Calculated properties

copper (Cu) (space group Fm-3m, No. 225), Zr_Cu-C_i pair, cell with 108 lattice sites, defect–defect distance 2.42 Å, 3 bridging host atoms, C 6-fold coordinated to Cu by r²SCAN => shortest C-Cu distance 1.92 Å